Calculated properties

[r2SCAN] Ac2PaPuN6 [P2_1/c]: 2p-projected electron count per N site in the occupied bands = 3.7, occupied N 2p band center relative to the valence band maximum = -2.16 eV
[r2SCAN] Eu2RhH7 [C2/c]: 5d-projected electron count per Eu site in the occupied bands = 1.4, DOS-weighted average of E − E_F over occupied Eu 5d states = -4.54 eV, 4f-projected electron count per Eu site in the occupied bands = 6.9, DOS-weighted average of E − E_F over occupied Eu 4f states = -0.26 eV, 4d-projected electron count per Rh site in the occupied bands = 8.2, DOS-weighted average of E − E_F over occupied Rh 4d states = -4.31 eV
[r2SCAN] Rh3Zn2Ge2 [R-3m]: 4p-projected electron count per Ge site in the occupied bands = 2.8, DOS-weighted average of E − E_F over occupied Ge 4p states = -4.29 eV
[r2SCAN] Ni5In3Sn2 [Cmcm]: 5s-projected electron count per Sn site in the occupied bands = 1.4, DOS-weighted average of E − E_F over occupied Sn 5s states = -8.05 eV, 5p-projected electron count per Sn site in the occupied bands = 2.9, DOS-weighted average of E − E_F over occupied Sn 5p states = -3.87 eV
[r²SCAN+rVV10] Nd(NO3)(SO4)·3H2O [P2_1/m]: 3p-projected electron count per S site in the occupied bands = 1.2, occupied S 3p band center relative to the valence band maximum = -5.81 eV, 2p-projected electron count per O site in the occupied bands = 4.8, occupied O 2p band center relative to the valence band maximum = -2.96 eV
[r2SCAN] VAlGe [Fdd2]: 3d-projected electron count per V site in the occupied bands = 4.1, DOS-weighted average of E − E_F over occupied V 3d states = -1.49 eV, 3p-projected electron count per Al site in the occupied bands = 2.1, DOS-weighted average of E − E_F over occupied Al 3p states = -4.13 eV, 4s-projected electron count per Ge site in the occupied bands = 1.3, DOS-weighted average of E − E_F over occupied Ge 4s states = -8.66 eV
[r²SCAN+rVV10] IrO(Se2O5)(SeO3) [Cc]: 5d-projected electron count per Ir site in the occupied bands = 6.2, occupied Ir 5d band center relative to the valence band maximum = -4.57 eV, 4p-projected electron count per Se site in the occupied bands = 2.1, occupied Se 4p band center relative to the valence band maximum = -5.37 eV, 2p-projected electron count per O site in the occupied bands = 4.7, occupied O 2p band center relative to the valence band maximum = -3.48 eV
[r²SCAN+U] MnNbF6 [P-1]: 3d-projected electron count per Mn site in the occupied bands = 5.1, occupied Mn 3d band center relative to the valence band maximum = -3.92 eV, 4d-projected electron count per Nb site in the occupied bands = 2.5, occupied Nb 4d band center relative to the valence band maximum = -5.63 eV, 2p-projected electron count per F site in the occupied bands = 5.6, occupied F 2p band center relative to the valence band maximum = -6.76 eV
[r2SCAN] NaEuPd2Sn4 [Amm2]: 5s-projected electron count per Sn site in the occupied bands = 1.4, DOS-weighted average of E − E_F over occupied Sn 5s states = -7.36 eV, 5p-projected electron count per Sn site in the occupied bands = 2.6, DOS-weighted average of E − E_F over occupied Sn 5p states = -2.91 eV
[r2SCAN] Ag3TiBr2F6 [C2/m]: 4d-projected electron count per Ag site in the occupied bands = 9.8, DOS-weighted average of E − E_F over occupied Ag 4d states = -2.24 eV, 3d-projected electron count per Ti site in the occupied bands = 1.7, DOS-weighted average of E − E_F over occupied Ti 3d states = -4.97 eV, 4p-projected electron count per Br site in the occupied bands = 5.4, DOS-weighted average of E − E_F over occupied Br 4p states = -2.47 eV
[r2SCAN] CaSc5Pd6 [Cmmm]: 3d-projected electron count per Sc site in the occupied bands = 1.7, DOS-weighted average of E − E_F over occupied Sc 3d states = -2.37 eV, 4d-projected electron count per Pd site in the occupied bands = 9.3, DOS-weighted average of E − E_F over occupied Pd 4d states = -3.57 eV
[r2SCAN] YPdSi2 [Pnma]: 4d-projected electron count per Y site in the occupied bands = 2.2, DOS-weighted average of E − E_F over occupied Y 4d states = -2.80 eV, 4d-projected electron count per Pd site in the occupied bands = 9.3, DOS-weighted average of E − E_F over occupied Pd 4d states = -4.14 eV, 3p-projected electron count per Si site in the occupied bands = 2.9, DOS-weighted average of E − E_F over occupied Si 3p states = -3.91 eV